Calculated properties

IrF2(NH2) + F⁻ channel of DEA to gaseous IrF3(NH2) / B2GP-PLYP-D3(BJ)//ωB97X-D3(BJ) (remark: not checked against measurements) / thermochemical reaction threshold ΔE(0 K): 0.07 eV